[r²SCAN ΔSCF on r²SCAN+rVV10 geometries] uncovered (110) face of molybdenum, C atom (bonded to 3 H and Al) of intact adsorbed AlMeCl2, coverage 0.89 per nm² (remark: not checked against measurements; at best metastable, as a reacted form is lower): initial-state part of the C 1s shift (relative to C bonded to 3 H and Al in gaseous AlMeCl2, after adding the adsorbate-free surface's work function) = -0.42 eV
[r²SCAN ΔSCF on r²SCAN+rVV10 geometries] Ru(0001), with a full layer of H in fcc hollows, C atom (in C8H23N2Si; bonded to 2 H, N and C; C-N 1.46 Å, C-C 1.52 Å; one of 2 alike) of reacted SiH2(NEt2)2 (turned into C8H23N2Si (with H from the slab, on Ru)), coverage 0.63 per nm² (remark: not checked against measurements; other products may be lower): initial-state part of the C 1s shift (relative to C bonded to 2 H, N and C in gaseous SiH2(NEt2)2, after adding the adsorbate-free surface's work function) = 1.43 eV
[r²SCAN ΔSCF on r²SCAN+rVV10 geometries] monoclinic HfO2(001) hydroxylated to 7.6 bridged OH groups/nm², C atom (bonded to O and 2 C; one of 2 alike) of intact adsorbed acetylacetone (enol), coverage 0.95 per nm² (remark: not checked against measurements; at best metastable, as a reacted form is lower): initial-state part of the C 1s shift (relative to C bonded to O and 2 C in gaseous Hacac, C-O 1.25 Å, C-C 1.43 to 1.50 Å) = 0.89 eV
[r²SCAN ΔSCF on r²SCAN+rVV10 geometries] uncovered (110) face of tungsten, C atom (bonded to 3 H and C) of intact adsorbed butanal, coverage 0.88 per nm² (remark: not checked against measurements): initial-state part of the C 1s shift (relative to C bonded to 3 H and C in gaseous butanal, after adding the adsorbate-free surface's work function) = 0.83 eV
[r²SCAN ΔSCF on r²SCAN+rVV10 geometries] bare, unpassivated (110) In0.5Ga0.5As, C atom (bonded to 2 C and N) of intact adsorbed aniline, coverage 0.69 per nm² (remark: not checked against measurements; the alloy is an ordered stand-in): initial-state part of the C 1s shift (relative to C bonded to N and 2 C in gaseous aniline) = 1.48 eV